First-principles data

Mg6TiO8 (Fm-3m) by r2SCAN+D3(BJ) (remark: without LO-TO splitting) => highest zone-center phonon 676 cm-1
CuBa₂ (I4/mmm) by MACE-MPA-0 (machine-learned potential) (remark: without LO-TO splitting) => highest zone-center phonon 89 cm-1
chalcopyrite zinc tin phosphide, +0.8% isotropic strain within the (100) plane by PBEsol (remark: without LO-TO splitting) => highest zone-center phonon 346 cm-1
SiN (silicon mononitride) (Pnnm) by r2SCAN (remark: without LO-TO splitting) => highest zone-center phonon 1013 cm-1